## Br elimination from adsorbed SiBrI2 to adsorbed SiI2 on Si-terminated ZrSi2(021) (lattice axes c < a < b)
rev-vdW-DF2 results
Br-Si bond length in the transition state (breaking bond): 2.88 Å
modulus of the imaginary harmonic frequency of the transition structure on a rigid slab: 56 cm^-1
net Bader charge on the adsorbate in the activated complex: -0.65 e
ZPE correction to Ea,fwd: -0.02 eV

## solid Bi(C7H14NS2)3 (C7H14NS2 has SMILES CCCCN(CC)C(=S)[S-]), molecular solid, space group: P-1, formula units per primitive cell: 2
r2SCAN+rVV10//rev-vdW-DF2 results
remark: the same calculation in rev-vdW-DF2 missed its lab check on differences between like compounds
Δ_subH at 298 K: 257.9 kJ/mol

## reaction AlH(N(CH3)2)2* → AlH(N(CH3)2)* + N(CH3)2* on Al-terminated D023-ZrAl3(110)
harmonic transition-state theory on r2SCAN+rVV10//rev-vdW-DF2 results
remark: the same calculation in rev-vdW-DF2 missed its lab check on barriers
log10 of the forward rate constant in s⁻¹ at 200 °C: 3.8
log10 of the forward rate constant in s⁻¹ at 300 °C: 5.6
log10 of the forward rate constant in s⁻¹ at 400 °C: 6.8
log10(k_rev/s⁻¹) at 300 °C, per site at unit coverages: 4.3
log10 of the reactive uptake coefficient per gas-surface collision at T = 300 °C: 0.0

## amorphous In-Ga-Zn oxide (In:Ga:Zn = 10:1:1), In atom (bonded to 5 O; 3.48 Å from the defect) at an O vacancy holding one H (charge -1; as H on metal; the missing O was bonded to 4 In; nearest metals In at 1.7 Å, In at 1.9 Å, In at 2.6 Å, In at 2.6 Å and In at 4.0 Å)
LAK on r2SCAN geometries results
remark: such values missed their lab check, which had only other elements; a learned potential made the glass; it may ionize in a larger cell; metals trap two of the electrons, and in HSE06 such forms are almost never as stable as charge +1
¹¹⁵In C_Q: 139 MHz

## reaction NiCl2* → NiCl* + Cl* on Ni-terminated δ-Ni2Si(100) (axes b < a < c) precovered with 5.7 Cl per nm², slab cell with a surface area of 1.05 nm²
RPBE//rev-vdW-DF2 results
remark: the saddle has no imaginary mode on a rigid slab
transition-state energy referenced to the vapour-phase reactant: -0.96 eV
ΔΔE_TS (covered − clean, each vs. gas phase): 1.56 eV

## surface reaction AlH(CH3)2(ads) → AlH(CH3)(ads) + CH3(ads) on Al/Ni-terminated NiAl(110) with preadsorbed Ni at a coverage of 22.4 nm⁻², slab cell with a surface area of 0.94 nm²
optB88-vdW//rev-vdW-DF2 results
remark: the same calculation in rev-vdW-DF2 missed its lab check on clean surfaces' barriers; the surface itself rearranges; the program warned about an electronic state; the layer rearranges into a higher form than its reference, and a lower one may exist; an adsorbed state may be short-lived; it may split as it lands
energy barrier for the surface reaction from the adsorbed initial state: 0.41 eV

## non-crystalline Ga-Zn oxide of metal composition Ga:Zn = 1:1, Ga atom (bonded to 4 O; to 5 O without the defect; 3.49 Å from the defect) at interstitial H (charge -1; as H on metal; nearest metals Zn at 1.6 Å, Zn at 1.7 Å, Ga at 3.2 Å, Ga at 3.2 Å and Ga at 3.5 Å)
HSE06 on r2SCAN geometries results
remark: such values missed their lab check; a learned potential made the glass; usually not the lowest form at this charge; includes a lasting rearrangement of the glass
⁷¹Ga NMR quadrupolar coupling parameter C_Q: 12.3 MHz

## H diffusion along the Σ11 (113)[1-10] symmetric tilt grain boundary in fcc Ir
r2SCAN meta-GGA results
remark: this method missed its lab check
Arrhenius activation energy for diffusion along [1-10], including any point-defect formation term: 0.11 eV
Arrhenius activation energy for diffusion along [33-2], including any point-defect formation term: 0.57 eV
activation energy in the easiest direction minus the bulk value: -0.19 eV
activation energy in the easiest direction minus the bulk value, plus the segregation energy: -0.62 eV

## capacitor at V = 0 (film: wurtzite Al0.86Sc0.14N (0001), both electrodes: VN (111) with N termination), 8 cation layers thick, ordered alloy with minority cations in zigzag chains, rock-salt VN strained to match the film, abrupt interfaces, single domain
LDA on r2SCAN+rVV10 geometries results
remark: the same calculation in r2SCAN+rVV10 missed its lab check; an electrode reconstructed; includes any change in the interface's bonding
ΔφBn on switching P from pointing toward the electrode to pointing away from it: -0.14 eV

## wurtzite GaN [P63mc], Ca on Ga's site next to Mn on Ga's site, charge 0, spin 3/2, about Cs symmetry, nucleus: Ga with 4 N at 1.93 to 1.95 Å, 3.23 Å from the atom with the most spin, mean of 2 alike
r2SCAN on HSE06 geometries results
remark: the sign means little, as η is near 1
CQ(⁶⁹Ga): 4.25 MHz

## a-SiOCN (11 at.% H, Si40O40N18C10H14 supercell), reaction Si-N + CH3OH → Si-OCH3 + H-N of one molecule with one Si-N bond, at one 1.75 Å bond picked for a low product, with the attacked Si bonded to 2 O and 2 N, and the leaving N to 3 Si at angles of 125° and 126° to the bond, before the molecule comes
r2SCAN+rVV10 results
remark: the glass is a bond-switching model
atoms-in-molecules (AIM) charge on the Si undergoing attack: 3.18 e
leaving N Bader charge: -2.29 e

## bare (001) surface of monoclinic HfO2, N atom (in C10H30N5Ta; bonded to 2 C and Ta; one of 3 alike) of reacted Ta(NMe2)5 (split into C8H24N4Ta (on Hf and O) and C2H6N (on Hf)), adsorbate coverage of 0.95 per nm²
r2SCAN on r2SCAN+rVV10 geometries results
remark: the surface is metastable, as it has a lower form; includes a rearrangement of the slab; other products may be lower
Bader effective charge of nitrogen in the ground state: -1.23 e
Bader charge on core-ionised N, counting the hole's positive charge: -1.19 e
increase in the adsorbate's Bader electron population with the core hole (an overestimate of the charge transfer): 0.18
spread of initial-state N 1s binding-energy shifts over like sites (maximum minus minimum): 0.48 eV

## Au(111) (clean surface), ordered monolayer of the amine C8H19N (R-NH2 → RNH2*, R = octyl), areal density 4.58 nm⁻², 1-molecule supercell
optB88-vdW on rev-vdW-DF2 geometries results
remark: not checked against measurements; without the herringbone reconstruction
average reaction energy per adsorbate (uncoated surface and gas as reference, negative = favourable): -1.37 eV

## O vacancy decorated with 2 H atoms in the interfacial region of orthorhombic Hf0.5Zr0.5O2(100) on amorphous SiO2, depth into orthorhombic Hf0.5Zr0.5O2 from interface 1: 1.8 Å
HSE06 hybrid DFT results
remark: one site in one model; the passivant doesn't stay bonded at the defect; the defect moves or rebonds away from this site; this method missed its lab check
trap level Et(+4/0) referenced to EV of orthorhombic Hf0.5Zr0.5O2: 3.56 eV

## a-SiO2 with 4.1 OH/nm², etch step (*O)3Si(OH) + HF(g) + H2O(g) → (*O)2SiF(OH) + *OH + H2O(g) (HF breaking the Si-O back bond, with H2O as the proton's relay), 1.45 nm² cell, Si site starting with 1.60, 1.63, 1.64 and 1.64 Å bonds to O
ωB97M-V//r2SCAN+rVV10 results
remark: r2SCAN+rVV10 missed its lab check on barriers; a better way to the gas may need less; a higher saddle may lie on the way; one patch of a glass that a learned potential made; one site of one small amorphous model; the surface is metastable, as it has a lower form
effective activation energy Ea,eff (largest uphill climb from any state to a later one, desorption included): 1.27 eV

## first transition state in the aqueous oxidation of the Si-Si bond of SiH(SiH3)(OH)-SiH3 (a cluster model of silicon) by peracetic acid with HF, 3 further explicit waters, etchant at 1 mol/L, its parts already together, multistep oxidation; at this point: Si-O forms and H transfer
ωB97M-V/SMD//B3LYP-D4 results
Wiberg index of the scissile Si–Si bond to the leaving group: 0.97
charge of the central Si in Knizia's intrinsic atomic orbital scheme: 0.66 e
IAO-derived partial atomic charge on the Si being displaced: 0.37 e
Si-O Wiberg bond order (forming bond): 0.30